r²SCAN+U predicts that corundum-type Co₂O₃ has a magnetic moment of 0.00 Bohr magnetons per atom.

r²SCAN+rVV10 predicts that ArCr₂CF₂ (P3̄m1) has a magnetic moment of 0.00 Bohr magnetons per atom.

GGA-PBE predicts that Cr₅CsTe₄S₄ (C2/m) has a magnetic moment of 0.21 Bohr magnetons per atom.

GGA-PBE gives Mn6Fe6Si5 (I4/mmm) a magnetic moment of 0.55 Bohr magnetons per atom.

r²SCANh gives SnGaSrH (P3m1) a magnetic moment of 0.00 Bohr magnetons per atom.

r²SCAN+rVV10 gives MnNaSe₂ (Pm) a magnetic moment of 0.00 Bohr magnetons per atom.

r²SCAN predicts that FeMn₃Sb₄ (P3̄m1) has a magnetic moment of 1.75 Bohr magnetons per atom.

r²SCAN gives YHfRhAs2 (R3m) a magnetic moment of 0.00 Bohr magnetons per atom.

r²SCAN gives CsRu₂O₆H (Cc) a magnetic moment of 0.00 Bohr magnetons per atom.

r²SCAN predicts that VMo2B2 (P4/mbm) has a magnetic moment of 0.00 Bohr magnetons per atom.

r²SCAN+rVV10 gives AgNa₃O₂ (R3̄c) a magnetic moment of 0.00 Bohr magnetons per atom.

r²SCAN+U predicts that Mn₅K₂F₁₂ (R3̄) has a magnetic moment of 0.26 Bohr magnetons per atom.

HSE gives α-ZrNBr a magnetic moment of 0.00 Bohr magnetons per atom.

r²SCAN+U gives Ti₃FeKO₈ (Cm) a magnetic moment of 0.00 Bohr magnetons per atom.

r²SCAN gives SrHBr (P4/nmm) a magnetic moment of 0.00 Bohr magnetons per atom.

r²SCAN gives BaSrBiTaO6 (F-43m) a magnetic moment of 0.00 Bohr magnetons per atom.